Calculated properties

With HSE, we obtain for Ca3Au (Pnma) (structure optimized with r2SCAN, axes chosen so that b > a > c) an areal ballistic conductance for transport normal to the (111) plane of 0.364 ×10¹⁵ S/m². Calculations on SrNi3Ge2 (P63/mmc) (r2SCAN structure) with r²SCAN yield an areal ballistic conductance for transport normal to the (0001) plane of 0.138 ×10¹⁵ S/m², an areal ballistic conductance for transport normal to the (10-10) plane of 0.718 ×10¹⁵ S/m², an areal ballistic conductance for transport normal to the (11-20) plane of 0.698 ×10¹⁵ S/m² and an areal ballistic conductance for transport normal to the (10-11) plane of 0.699 ×10¹⁵ S/m². Calculations on Pt2Al (Pmma) (r2SCAN-optimized geometry with lattice parameters b < c < a) with HSE yield an areal ballistic conductance for transport normal to the (111) plane of 0.143 ×10¹⁵ S/m². With r²SCAN, we obtain for ScPdZn (Cmcm) (r2SCAN structure, axes a < c < b) an areal ballistic conductance for transport normal to the (111) plane of 0.624 ×10¹⁵ S/m². Calculations on Y3In5 (Cmcm) (r2SCAN-relaxed structure, b < a < c) with r²SCAN yield an areal ballistic conductance for transport normal to the (111) plane of 0.311 ×10¹⁵ S/m². Calculations on SrNi5P3 (Cmcm) (structure optimized with r2SCAN, axes chosen so that b > c > a) with GGA-PBEsol yield an areal ballistic conductance for transport normal to the (001) plane of 0.313 ×10¹⁵ S/m², an areal ballistic conductance for transport normal to the (100) plane of 0.420 ×10¹⁵ S/m², an areal ballistic conductance for transport normal to the (010) plane of 0.286 ×10¹⁵ S/m², an areal ballistic conductance for transport normal to the (110) plane of 0.414 ×10¹⁵ S/m², an areal ballistic conductance for transport normal to the (101) plane of 0.425 ×10¹⁵ S/m² and an areal ballistic conductance for transport normal to the (011) plane of 0.318 ×10¹⁵ S/m². With HSE, we obtain for Zr5AlPb3 (P63/mcm) (relaxed using the r2SCAN functional) an areal ballistic conductance for transport normal to the (0001) plane of 0.448 ×10¹⁵ S/m², an areal ballistic conductance for transport normal to the (10-10) plane of 0.222 ×10¹⁵ S/m², an areal ballistic conductance for transport normal to the (11-20) plane of 0.223 ×10¹⁵ S/m² and an areal ballistic conductance for transport normal to the (10-11) plane of 0.390 ×10¹⁵ S/m². With LAK, we obtain for B2 RuAl (Pm-3m) (r2SCAN structure) an areal ballistic conductance for transport normal to the (001) plane of 1.26 ×10¹⁵ S/m², an areal ballistic conductance for transport normal to the (110) plane of 1.36 ×10¹⁵ S/m² and an areal ballistic conductance for transport normal to the (111) plane of 1.39 ×10¹⁵ S/m². Calculations on Ti3Pt5 (Ibam) (structure optimized with r2SCAN, axes chosen so that b > c > a) with HSE yield an areal ballistic conductance for transport normal to the (001) plane of 0.328 ×10¹⁵ S/m², an areal ballistic conductance for transport normal to the (100) plane of 0.410 ×10¹⁵ S/m², an areal ballistic conductance for transport normal to the (010) plane of 0.316 ×10¹⁵ S/m², an areal ballistic conductance for transport normal to the (110) plane of 0.398 ×10¹⁵ S/m², an areal ballistic conductance for transport normal to the (101) plane of 0.387 ×10¹⁵ S/m² and an areal ballistic conductance for transport normal to the (011) plane of 0.339 ×10¹⁵ S/m². Calculations on LaPtGa (Pnma) (r2SCAN-relaxed structure, b < a < c) with r²SCAN yield an areal ballistic conductance for transport normal to the (111) plane of 0.343 ×10¹⁵ S/m². Calculations on RbAgF3 (I4/mcm) (relaxed using the r2SCAN functional) with GGA-PBEsol yield an areal ballistic conductance for transport normal to the (001) plane of 0.273 ×10¹⁵ S/m², an areal ballistic conductance for transport normal to the (100) plane of 0.197 ×10¹⁵ S/m², an areal ballistic conductance for transport normal to the (110) plane of 0.181 ×10¹⁵ S/m², an areal ballistic conductance for transport normal to the (101) plane of 0.235 ×10¹⁵ S/m² and an areal ballistic conductance for transport normal to the (111) plane of 0.221 ×10¹⁵ S/m². With HSE, we obtain for BaPd (Cmcm) (r2SCAN structure, axes a < c < b) (remark: this method found a gap on its coarse mesh, which may be false) an areal ballistic conductance for transport normal to the (001) plane of 0.0944 ×10¹⁵ S/m², an areal ballistic conductance for transport normal to the (100) plane of 0.0514 ×10¹⁵ S/m², an areal ballistic conductance for transport normal to the (010) plane of 0.0592 ×10¹⁵ S/m², an areal ballistic conductance for transport normal to the (110) plane of 0.0534 ×10¹⁵ S/m², an areal ballistic conductance for transport normal to the (101) plane of 0.0813 ×10¹⁵ S/m² and an areal ballistic conductance for transport normal to the (011) plane of 0.0934 ×10¹⁵ S/m². Calculations on SrMgPt (Pnma) (r2SCAN-relaxed structure, b < a < c) with GGA-PBEsol yield an areal ballistic conductance for transport normal to the (111) plane of 0.350 ×10¹⁵ S/m². Calculations on ZrCo3B2 (P6/mmm) with LAK (remark: not checked against measurements; the lattice has imaginary phonons at 295 K in one or more functionals) yield an areal ballistic conductance for transport normal to the (0001) plane of 1.02 ×10¹⁵ S/m², an areal ballistic conductance for transport normal to the (10-10) plane of 0.381 ×10¹⁵ S/m², an areal ballistic conductance for transport normal to the (11-20) plane of 0.379 ×10¹⁵ S/m², an areal ballistic conductance for transport normal to the (10-11) plane of 0.884 ×10¹⁵ S/m² and an orientation-averaged ballistic conductance per unit area of 0.663 ×10¹⁵ S/m². With RPBE, we obtain for SrPt3Al2 (P6/mmm) (remark: not checked against measurements; the lattice has imaginary phonons at 295 K in one or more functionals) an areal ballistic conductance for transport normal to the (0001) plane of 0.725 ×10¹⁵ S/m², an areal ballistic conductance for transport normal to the (10-10) plane of 0.255 ×10¹⁵ S/m², an areal ballistic conductance for transport normal to the (11-20) plane of 0.269 ×10¹⁵ S/m², an areal ballistic conductance for transport normal to the (10-11) plane of 0.613 ×10¹⁵ S/m² and an orientation-averaged ballistic conductance per unit area of 0.464 ×10¹⁵ S/m². With r²SCAN, we obtain for ZrBi2 (Pnnm) (structure optimized with r2SCAN, axes chosen so that b > a > c) (remark: without dispersion, so weakly bound layers or chains may lie too far apart) an areal ballistic conductance for transport normal to the (111) plane of 0.0915 ×10¹⁵ S/m². Calculations on Ti2Rh6B (Fm-3m) (relaxed using the r2SCAN functional) with GGA-PBEsol yield an areal ballistic conductance for transport normal to the (001) plane of 0.681 ×10¹⁵ S/m², an areal ballistic conductance for transport normal to the (110) plane of 0.678 ×10¹⁵ S/m² and an areal ballistic conductance for transport normal to the (111) plane of 0.704 ×10¹⁵ S/m². Calculations on Au3In (Pmmn) (structure optimized with r2SCAN, axes chosen so that b > c > a) with GGA-PBEsol yield an areal ballistic conductance for transport normal to the (111) plane of 0.800 ×10¹⁵ S/m². Calculations on LuRu (Pm-3m) (relaxed using the r2SCAN functional) with GGA-PBEsol yield an areal ballistic conductance for transport normal to the (001) plane of 1.06 ×10¹⁵ S/m², an areal ballistic conductance for transport normal to the (110) plane of 1.16 ×10¹⁵ S/m² and an areal ballistic conductance for transport normal to the (111) plane of 1.18 ×10¹⁵ S/m². With GGA-PBEsol, we obtain for NbPtGe (Pnma) (r2SCAN-relaxed structure, b < a < c) an areal ballistic conductance for transport normal to the (001) plane of 0.391 ×10¹⁵ S/m², an areal ballistic conductance for transport normal to the (100) plane of 0.365 ×10¹⁵ S/m², an areal ballistic conductance for transport normal to the (010) plane of 0.367 ×10¹⁵ S/m², an areal ballistic conductance for transport normal to the (110) plane of 0.363 ×10¹⁵ S/m², an areal ballistic conductance for transport normal to the (101) plane of 0.380 ×10¹⁵ S/m² and an areal ballistic conductance for transport normal to the (011) plane of 0.363 ×10¹⁵ S/m². With r²SCAN, we obtain for BaZnSn (P63/mmc) (relaxed using the r2SCAN functional) an areal ballistic conductance for transport normal to the (0001) plane of 0.0489 ×10¹⁵ S/m², an areal ballistic conductance for transport normal to the (10-10) plane of 0.0878 ×10¹⁵ S/m², an areal ballistic conductance for transport normal to the (11-20) plane of 0.0884 ×10¹⁵ S/m² and an areal ballistic conductance for transport normal to the (10-11) plane of 0.0841 ×10¹⁵ S/m². With GGA-PBEsol, we obtain for LaRh2P2 (P4/nmm) (relaxed using the r2SCAN functional) an areal ballistic conductance for transport normal to the (001) plane of 0.268 ×10¹⁵ S/m², an areal ballistic conductance for transport normal to the (100) plane of 0.466 ×10¹⁵ S/m², an areal ballistic conductance for transport normal to the (110) plane of 0.442 ×10¹⁵ S/m², an areal ballistic conductance for transport normal to the (101) plane of 0.443 ×10¹⁵ S/m² and an areal ballistic conductance for transport normal to the (111) plane of 0.430 ×10¹⁵ S/m². Calculations on Ca2Cu2Ga (Immm) (r2SCAN structure, axes a < b < c) with GGA-PBEsol yield an areal ballistic conductance for transport normal to the (001) plane of 0.271 ×10¹⁵ S/m², an areal ballistic conductance for transport normal to the (100) plane of 0.575 ×10¹⁵ S/m², an areal ballistic conductance for transport normal to the (010) plane of 0.475 ×10¹⁵ S/m², an areal ballistic conductance for transport normal to the (110) plane of 0.584 ×10¹⁵ S/m², an areal ballistic conductance for transport normal to the (101) plane of 0.555 ×10¹⁵ S/m² and an areal ballistic conductance for transport normal to the (011) plane of 0.426 ×10¹⁵ S/m². With LAK, we obtain for YReB4 (Pbam) (structure optimized with r2SCAN, axes chosen so that b > a > c) an areal ballistic conductance for transport normal to the (001) plane of 0.237 ×10¹⁵ S/m², an areal ballistic conductance for transport normal to the (100) plane of 0.287 ×10¹⁵ S/m², an areal ballistic conductance for transport normal to the (010) plane of 0.194 ×10¹⁵ S/m², an areal ballistic conductance for transport normal to the (110) plane of 0.273 ×10¹⁵ S/m², an areal ballistic conductance for transport normal to the (101) plane of 0.266 ×10¹⁵ S/m² and an areal ballistic conductance for transport normal to the (011) plane of 0.237 ×10¹⁵ S/m².